formula & case & functional & remark & result \\
\hline
interstitial O$_{2}$ in a-InGaZnO with In:Ga:Zn = 4:2:3 & void-adjacent site average, E$_{F}$ = E$_{CBM}$, vs. O$_{2}$(g) & r2SCAN & a learned potential made the glass; not checked against measurements, and a related check on crystals missed; without dispersion & formation energy in charge state -1 0.34 eV; formation energy in charge state -2 0.20 eV; formation energy in charge state 0 0.85 eV \\
fluorine incorporated in place of oxygen in an amorphous oxide of In, Ga and Zn in the atomic ratio 1:1:2 & for E$_{F}$ at the conduction band minimum and ½F$_{2}$ and ½O$_{2}$ reservoirs, at the oxygen site formerly bound to zinc at 1.88 and 1.88 Å and indium at 2.08 Å & HSE06 (relaxed in HSE06) & a learned potential made the glass; not checked against measurements; one site in one model; may include the glass's own relaxation & formation energy in charge state +1 -0.98 eV \\
O_i in low-density a-InGaZnO$_{4}$ (ρ = 5.53 g/cm³) & at a site where it rests at charge 0 as a peroxide ion, with O bonded to Zn at 2.05 Å, Zn at 2.05 Å, Zn at 2.35 Å, and O bonded to Zn at 2.14 Å, In at 2.20 Å, In at 2.26 Å, Fermi level at the conduction band minimum, against ½O2 & HISS & a learned potential made the glass; not checked against measurements, and a related check on crystals missed; a single hole may be bound too weakly; one site in one model & formation energy in charge state -1 -0.14 eV \\
N on O's site in amorphous In-Ga-Zn oxide (In:Ga:Zn = 2:2:1) & at an O site originally bonded to In at 2.05 Å, In at 2.07 Å, In at 2.14 Å, Fermi level at the conduction band minimum, against ½N2 and ½O2 & HISS & a learned potential made the glass; not checked against measurements, and a related check on crystals missed; one site in one model & formation energy in charge state +1 5.70 eV; formation energy in charge state -1 3.81 eV \\
Ru(MeCp) adsorbed on Ru(0001) & - & r2SCAN+rVV10//rev-vdW-DF2 & the same calculation in rev-vdW-DF2 missed its lab check & formation energy relative to Ru(s), CH$_{4}$(g) and H$_{2}$(g) 5.89 eV \\
BH2 adsorbed on Rh(111) precovered with 23.8 B per nm² & 1.01 nm² cell & r2SCAN+rVV10//rev-vdW-DF2 & the same calculation in rev-vdW-DF2 missed its lab check on clean surfaces; the surface itself rearranges; the layer rearranges into a lower form than its reference; an adsorbed state may be short-lived; the layer has a lower arrangement that the search missed; the slab's lower magnetic state isn't used & E$_{form}$ using BH$_{3}$ gas and H$_{2}$ gas as references -1.45 eV; change in E$_{ads}$ with respect to the pristine surface (positive = less strongly bound) 1.08 eV \\
Ni(CH$_{2}$CHCH$_{2}$)(CH$_{2}$CHCH)* on Ni/Si-terminated NiSi(111) & - & r2SCAN+rVV10//rev-vdW-DF2 & the same calculation in rev-vdW-DF2 missed its lab check & formation energy relative to Ni(s), CH$_{4}$(g) and H$_{2}$(g) 4.37 eV \\
CH3CH2CH2C adsorbed on Al-terminated RuAl(100) & - & rev-vdW-DF2 & this method missed its lab check & E$_{form}$ using CH$_{4}$ gas and H$_{2}$ gas as references 3.80 eV \\
an interstitial O2 molecule in amorphous In-Ga oxide (In:Ga = 3:1) & at a site beside a void where it rests at charge 0 as a triplet O2 molecule, with O bonded to no metal, and O bonded to no metal, Fermi level at the conduction band minimum, against O2 gas & HSE06 (relaxed in HSE06) & a learned potential made the glass; not checked against measurements, and a related check on crystals missed; without dispersion; one site in one model & formation energy in charge state -1 0.99 eV; formation energy in charge state -2 0.65 eV \\
fluorine incorporated in place of oxygen in an amorphous oxide of In, Ga and Zn in the atomic ratio 2:1:3 & O site originally coordinated by Ga (1.89 Å) and two In (2.09, 2.19 Å), E$_{F}$ at the CBM, referenced to ½F$_{2}$ and ½O$_{2}$ & DD-PBE0 & a learned potential made the glass; not checked against measurements; one site in one model; may include the glass's own relaxation; includes a lasting rearrangement of the glass & formation energy in charge state +1 -1.54 eV \\
vacant O site near the junction of SiO$_{2}$ with the (001) surface of Si & in a-SiO$_{2}$ 3.1 Å from interface 2, at a site bound to 2 Si, Fermi energy at the Si valence-band edge, against the isolated O$_{2}$ molecule & HISS & one site in one model; not checked against measurements & defect formation energy in charge state 0 5.93 eV \\
vacant O site near the boundary between non-crystalline HfO$_{2}$ and non-crystalline In$_{2}$O$_{3}$ & 1.6 Å into the amorphous In$_{2}$O$_{3}$ from interface 2, site bonded to 4 In, E$_{F}$ at the VBM of amorphous In$_{2}$O$_{3}$, vs. O$_{2}$ molecules & HISS & one site in one model; not checked against measurements & defect formation energy in charge state 0 4.38 eV \\
CCHOH adsorbed on Ir(111) & - & RPBE//rev-vdW-DF2 & the same calculation in rev-vdW-DF2 missed its lab check & formation energy E$_{f}$ with respect to gaseous CH$_{4}$, H$_{2}$O and H$_{2}$ 2.83 eV \\
fluorine incorporated in place of oxygen in an amorphous oxide of In, Ga and Zn in the atomic ratio 4:1:1 & site: O, original coordination: 3 In (2.11, 2.11, 2.11 Å), Fermi level: CBM, reference states: ½F$_{2}$ and ½O$_{2}$ & HISS & a learned potential made the glass; not checked against measurements; one site in one model; may include the glass's own relaxation & formation energy in charge state +1 -0.80 eV \\
COOH(ads) on Co(0001) & - & RPBE//rev-vdW-DF2 & the same calculation in rev-vdW-DF2 missed its lab check & formation energy E$_{f}$ with respect to gaseous H$_{2}$O, CH$_{4}$ and H$_{2}$ 2.38 eV \\
CH$_{3}$CH$_{2}$C(O)CCHCCHCH(ads) on Mo(110) & - & rev-vdW-DF2 & this method missed its lab check & formation energy E$_{f}$ with respect to gaseous CH$_{4}$, H$_{2}$O and H$_{2}$ 4.80 eV \\
Ti(C$_{2}$H$_{5}$)Br$_{3}$ surface species on an Al$_{3}$Ti(110) slab with aluminum termination & - & r2SCAN+rVV10//rev-vdW-DF2 & the same calculation in rev-vdW-DF2 missed its lab check & E$_{form}$ using solid Ti and HBr, CH$_{4}$ and H$_{2}$ gases as references -4.74 eV \\
surface ring cyclo[C(CH$_{2}$CH$_{3}$)(SiH)CHCHCHCH] on Si-terminated IrSi(011) (in the setting with b < a < c) & - & RPBE//rev-vdW-DF2 & the same calculation in rev-vdW-DF2 missed its lab check & formation energy E$_{f}$ with respect to gaseous CH$_{4}$, SiH$_{4}$ and H$_{2}$ 7.28 eV \\
interstitial oxygen in amorphous gallium zinc oxide (Ga:Zn = 1:2) & peroxide-type site, coordination in charge state 0: O_a (Ga 1.90 Å, Zn 2.08 Å), O_b (Zn 1.92 Å, Zn 1.98 Å), Fermi level: CBM, reference: ½O$_{2}$ & HSE06 & a learned potential made the glass; not checked against measurements, and a related check on crystals missed; one site in one model & formation energy in charge state 0 0.41 eV; formation energy in charge state -2 -1.69 eV \\
interstitial fluorine in amorphous indium gallium oxide (In:Ga = 1:2) & site where it relaxes to a fluoride ion in charge state -1, F coordinated to two In atoms at 2.10 and 2.10 Å, E$_{F}$ at the CBM, relative to ½F$_{2}$ & HISS & a learned potential made the glass; not checked against measurements; one site in one model & formation energy in charge state -1 -4.00 eV \\
O_i defect in amorphous In-Ga-Zn oxide, cation ratio In:Ga:Zn = 5:1:6 & at a site where it rests at charge 0 as a peroxide ion, with O bonded to In at 2.24 Å, In at 2.31 Å, Zn at 2.42 Å, and O bonded to In at 2.20 Å, In at 2.31 Å, In at 2.35 Å, Fermi level at the conduction band minimum, against ½O2 & HSE06 & a learned potential made the glass; not checked against measurements, and a related check on crystals missed; a single hole may be bound too weakly; one site in one model & formation energy in charge state -1 0.24 eV \\
CHCHCCHCH adsorbed on Ni(111) & - & RPBE//rev-vdW-DF2 & the same calculation in rev-vdW-DF2 missed its lab check & E$_{form}$ using CH$_{4}$ gas and H$_{2}$ gas as references 7.04 eV \\
CH$_{2}$ adsorbed on δ-Ni$_{2}$Si(100) (b < a < c setting) with Ni termination & - & RPBE//rev-vdW-DF2 & the same calculation in rev-vdW-DF2 missed its lab check & E$_{form}$ using CH$_{4}$ gas and H$_{2}$ gas as references 1.38 eV \\
molecule of N$_{2}$ occupying an interstice in an amorphous oxide of In and Ga in the atomic ratio 1:5 & adjacent to a void, where the charge 0 state is an N$_{2}$ molecule with no metal bound to either N, Fermi energy at the conduction band edge, relative to gaseous N$_{2}$ & HSE06 (relaxed in HSE06) & a learned potential made the glass; not checked against measurements; without dispersion; one site in one model & formation energy in charge state 0 1.40 eV \\
SiH$_{2}$Cl* on Co/Si-terminated CoSi$_{2}$(110) & - & r2SCAN+rVV10//rev-vdW-DF2 & the same calculation in rev-vdW-DF2 missed its lab check & formation energy E$_{f}$ with respect to gaseous SiH$_{4}$, HCl and H$_{2}$ -2.12 eV \\
Al(Me-amd)Cl adsorbed on Al/Rh-terminated RhAl(110) & Me-amd: N,N'-dimethylacetamidinate & rev-vdW-DF2 & this method missed its lab check & formation energy (reference states: Al(s), CH$_{4}$(g), NH$_{3}$(g), HCl(g), H$_{2}$(g)) 0.28 eV \\
AlH2 adsorbed on Al-terminated Al3Ta(110) & - & r2SCAN+rVV10//rev-vdW-DF2 & the same calculation in rev-vdW-DF2 missed its lab check & reaction energy for formation from Al(s) and H$_{2}$(g) -0.18 eV \\
CH3N(CH2)CH2CH2N(CH3)CH3 adsorbed on Al/Ni-terminated NiAl(110) & - & r2SCAN+rVV10//rev-vdW-DF2 & the same calculation in rev-vdW-DF2 missed its lab check & formation energy E$_{f}$ with respect to gaseous CH$_{4}$, NH$_{3}$ and H$_{2}$ 5.63 eV \\
an O vacancy near the interface of amorphous HfO2 on amorphous InGa3Zn2O8 & 4.0 Å into the amorphous InGa3Zn2O8 from interface 2, at a site bonded to 1 Ga + 3 In, Fermi level at the VBM of amorphous InGa3Zn2O8, against O2 molecules & HSE06 & one site in one model; the defect moves or rebonds away from this site; not converged with the cell's size; not checked against measurements & defect formation energy in charge state +1 -0.03 eV \\
H interstitial near the nitrided SiO$_{2}$/4H-SiC interface on the polar faces & 4.9 Å into the 4H-SiC from interface 1, the Si face, (0001), of 4H-SiC against nitrided SiO2, bonded to 1 C + 1 Si at charge +1, bonded to 2 Si at charge -1, Fermi level at the VBM of 4H-SiC, against H2 molecules & r2SCAN & one site in one model; its depth differs with its charge; not checked against measurements & defect formation energy in charge state -1 3.74 eV \\
SiOCH$_{3}$ surface species on a NbSi$_{2}$(10$\bar{1}$2) slab with silicon termination & - & r2SCAN+rVV10//rev-vdW-DF2 & the same calculation in rev-vdW-DF2 missed its lab check & formation energy referenced to gas-phase CH$_{4}$, H$_{2}$O, SiH$_{4}$ and H$_{2}$ -0.41 eV \\
interstitial oxygen in amorphous indium zinc oxide (In:Zn = 2:1) & peroxide site, bond lengths at q = 0: O–In 2.11 and 2.23 Å on one end, O–Zn 1.97 Å and O–In 2.20 Å on the other, E$_{F}$ = E$_{C}$, μ_O = ½E(O$_{2}$) & HSE06 & a learned potential made the glass; not checked against measurements, and a related check on crystals missed; one site in one model & formation energy in charge state 0 0.71 eV; formation energy in charge state -2 0.00 eV \\